DFT results

Q: What does DFT (r2SCAN) give for HfZr3Ti2N4 (Cm)?
A: The density of states N(E) averaged over approximately E_F ± 0.4 eV is 0.409 states/eV per atom and the formation energy referenced to the C2/m phases of Zr₂TiN₂ and Hf₂TiN₂ is -0.795 meV/atom.

Task: estimate the DFT (r2SCAN) result for substitutional Pb on the Pt site in Fe-Co-Pt-Ni compound Fe₂Co₂PtNi₇ (P4/mmm, tetragonal) (1 of 4 replaced).
Answer: density of states N(E) averaged over approximately E_F ± 0.4 eV 0.778 states/eV per atom, spin polarisation near the Fermi level -60.83 %, total magnetization of the cell 57.34 μ_B and max. atomic spin moment m_s 3.096 μ_B

Q: What does r²SCAN+D3(BJ)-ATM give for As substituting for In in Ti2InN (P63/mmc) (12.5% As)?
A: The density of states N(E) averaged over approximately E_F ± 0.4 eV is 0.523 states/eV per atom.

Task: estimate the r²SCAN+SOC result for substitutional Si on the C site (site 3 of 3) in tantalum niobium carbide (TaNb₅C₆) (P3̄m1, trigonal) (1 of 24 replaced).
Answer: density of states N(E) averaged over approximately E_F ± 0.4 eV 0.336 states/eV per atom

Q: What does hybrid DFT (HSE06) give for Cu substituting for Au in Be12Au (I4/mmm) (1 in 4)?
A: The density of states N(E) averaged over approximately E_F ± 0.4 eV is 0.200 states/eV per atom.

Task: estimate the DFT (r2SCAN) result for a neutral Fe antisite on the Pt site (next to 2 Fe, 7 Pd and 3 Pt) in Fe-Pt-Pd compound Fe₂Pt₅Pd₅ (C2/m, monoclinic) (calculated in a cell of 36 atoms).
Answer: density of states N(E) averaged over approximately E_F ± 0.4 eV 0.748 states/eV per atom, spin polarisation near the Fermi level -23.93 %, total magnetization of the cell 33.58 μ_B and max. atomic spin moment m_s 3.574 μ_B

Task: estimate the DFT (r2SCAN) result for neutral interstitial O in strontium niobium iron oxide (Sr₃NbFe₂O₉) (P3̄m1, trigonal) (calculated in a cell of 45 atoms).
Answer: density of states N(E) averaged over approximately E_F ± 0.4 eV 0.175 states/eV per atom, spin polarisation near the Fermi level 8.65 %, total magnetization of the cell 26.63 μ_B and max. atomic spin moment m_s 3.733 μ_B

Task: estimate the AM05 result for substitutional Ag on the Mo site in Ti-Nb-Mo compound TiNbMo₂ (P4/mmm, tetragonal) (1 of 16 replaced).
Answer: density of states N(E) averaged over approximately E_F ± 0.4 eV 1.078 states/eV per atom

Q: What does rMS-RPBEl give for a neutral N interstitial in TaFe4In (F-43m) (24-atom cell)?
A: The density of states N(E) averaged over approximately E_F ± 0.4 eV is 0.644 states/eV per atom, the spin polarisation near the Fermi level is -14.05 %, the total magnetization of the cell is 25.54 μ_B and the max. atomic spin moment m_s is 2.049 μ_B.

Q: What does TM give for the neutral Ca vacancy (12-fold site) in Ca-Ga-Al compound Ca₃Ga₄Al₂ (C2/m, monoclinic) (calculated in a cell of 27 atoms)?
A: The density of states N(E) averaged over approximately E_F ± 0.4 eV is 0.382 states/eV per atom.

Task: estimate the r²SCAN+SOC result for substitutional P on the N site in tantalum gallium nitride (Ta₃Ga₂N) (P4₁32, cubic) (dopant: P, 12.5%) (remark: doubtful: the average over energy may be far from the value at the Fermi level itself, and can even change the other way).
Answer: density of states N(E) averaged over approximately E_F ± 0.4 eV 0.390 states/eV per atom

Q: What does DFT (r2SCAN) give for the neutral Se vacancy (next to 2 Cr and 1 Sn) in tin chromium selenide (Sn₂Cr₃Se₈) (C2/m, monoclinic) (calculated in a cell of 26 atoms)?
A: The density of states N(E) averaged over approximately E_F ± 0.4 eV is 0.220 states/eV per atom, the spin polarisation near the Fermi level is 17.86 %, the total magnetization of the cell is 17.96 μ_B and the max. atomic spin moment m_s is 3.308 μ_B.

Task: estimate the r²SCAN+SOC result for the Y-Pt-Pd compound YPt₅Pd₂ (Pbam, orthorhombic).
Answer: density of states N(E) averaged over approximately E_F ± 0.4 eV 0.944 states/eV per atom

Task: estimate the DFT (r2SCAN) result for Ta₄Nb₄AsP₇ (Cm, monoclinic).
Answer: density of states N(E) averaged over approximately E_F ± 0.4 eV 0.185 states/eV per atom

Task: estimate the DFT-LDA result for ScIBr (P2₁/m, monoclinic).
Answer: density of states N(E) averaged over approximately E_F ± 0.4 eV 0.727 states/eV per atom

Q: What does DFT (PBEsol) give for substitutional B on the Te site in NiAs-type scandium monotelluride (dopant: B, 5.56%)?
A: The density of states N(E) averaged over approximately E_F ± 0.4 eV is 0.726 states/eV per atom.

Q: What does N12 give for the Nb-Ga compound Nb₂Ga (I4/mmm, tetragonal)?
A: The density of states N(E) averaged over approximately E_F ± 0.4 eV is 0.881 states/eV per atom.

Task: estimate the DFT (PBEsol) result for the Sr-Y-Au-Al compound SrYAu₂Al₂ (Pmn2₁, orthorhombic).
Answer: density of states N(E) averaged over approximately E_F ± 0.4 eV 0.571 states/eV per atom and formation energy referenced to the Pnma phases of SrAuAl and YAuAl 38.64 meV/atom

Task: estimate the hybrid DFT (HSE06) result for a neutral I antisite on the Bi site in YbBi₂O₄I (P4/mmm, tetragonal) (calculated in a cell of 32 atoms).
Answer: density of states N(E) averaged over approximately E_F ± 0.4 eV 0.318 states/eV per atom

Q: What does DFT (r2SCAN) give for the neutral Cu vacancy in Ti-Cu-Al compound Ti₂CuAl₃ (R3̄m, rhombohedral) (calculated in a cell of 48 atoms)?
A: The density of states N(E) averaged over approximately E_F ± 0.4 eV is 0.844 states/eV per atom.

Q: What does hybrid DFT (HSE06) give for the Mn-Ir compound MnIr₈ (I4/mmm, tetragonal)?
A: The density of states N(E) averaged over approximately E_F ± 0.4 eV is 0.566 states/eV per atom, the spin polarisation near the Fermi level is 9.13 % and the max. atomic spin moment m_s is 3.805 μ_B.

Task: estimate the BEEF-vdW result for the neutral O vacancy (site 1 of 2) in iron zinc tin oxide (FeZnSn₂O₆) (R3, rhombohedral) (calculated in a cell of 40 atoms).
Answer: density of states N(E) averaged over approximately E_F ± 0.4 eV 0.221 states/eV per atom, spin polarisation near the Fermi level -91.95 %, total magnetization of the cell 16.01 μ_B and max. atomic spin moment m_s 3.609 μ_B

Q: What does hybrid DFT (HSE06) give for a neutral Ta-on-Ti antisite in TiTaNbRu3 (P4mm) (24-atom cell)?
A: The density of states N(E) averaged over approximately E_F ± 0.4 eV is 0.526 states/eV per atom.

Q: What does GFN1-xTB (tight binding) give for TiPt₂SSe₅ (P3m1, trigonal) (remark: doubtful: it relaxed to a cell whose proportions differ from the given one's by over 8%)?
A: The density of states N(E) averaged over approximately E_F ± 0.4 eV is 0.997 states/eV per atom.

Task: estimate the DFT (PBEsol) result for the Ta-Ir-Pd compound Ta₁₀IrPd (P1̄, triclinic).
Answer: density of states N(E) averaged over approximately E_F ± 0.4 eV 0.671 states/eV per atom, polycrystalline shear modulus in the Voigt-Reuss-Hill approximation 82.15 GPa, VRH-averaged elastic modulus E 220.0 GPa, max. Γ phonon freq. (computed cell) 191.2 cm⁻¹, formation energy referenced to the C2/m phases of Ta₅Pd and Ta₅Ir -2.421 meV/atom and Poisson's ratio from the Hill-averaged bulk and shear moduli 0.339

Q: What does DFT (r2SCAN) give for the V-Mn-Al compound V₅Mn₆Al (Immm, orthorhombic) (remark: doubtful)?
A: The density of states N(E) averaged over approximately E_F ± 0.4 eV is 0.469 states/eV per atom, the spin polarisation near the Fermi level is 19.27 % and the max. atomic spin moment m_s is 2.814 μ_B.

Task: estimate the DFT (r2SCAN) result for Te substituting for Mo in cubic perovskite BaMoO3 (Pm-3m) (1 in 8).
Answer: density of states N(E) averaged over approximately E_F ± 0.4 eV 0.374 states/eV per atom

Task: estimate the DFT (r2SCAN) result for the neutral Cu vacancy (5-fold site) in Mg-La-Cu-Zn compound MgLa₂Cu₃Zn₄ (P4̄m2, tetragonal) (calculated in a cell of 30 atoms) (remark: doubtful: the cells may differ in a second way, such as a distortion that only some of them made, so their differences needn't come from the stated change).
Answer: density of states N(E) averaged over approximately E_F ± 0.4 eV 0.646 states/eV per atom

Q: What does r²SCAN+SOC give for substitutional Ta on the Sc site in scandium titanium indium carbide (ScTi₂InC) (P2/m, monoclinic) (1 of 6 replaced)?
A: The density of states N(E) averaged over approximately E_F ± 0.4 eV is 0.655 states/eV per atom.

Q: What does DFT (PBEsol) give for substitutional Zn on the Mg site in Mg-Cu compound MgCu₅ (P6/mmm, hexagonal) (1 of 6 replaced)?
A: The density of states N(E) averaged over approximately E_F ± 0.4 eV is 0.336 states/eV per atom.

Task: estimate the hybrid DFT (HSE06) result for substitutional Au on the Pt site in Y-Pt compound Y₂Pt (Pnma, orthorhombic) (1 of 8 replaced).
Answer: density of states N(E) averaged over approximately E_F ± 0.4 eV 0.753 states/eV per atom

Task: estimate the DFT (PBEsol) result for La₂Pd₄Ge₃As (P4mm, tetragonal).
Answer: density of states N(E) averaged over approximately E_F ± 0.4 eV 0.518 states/eV per atom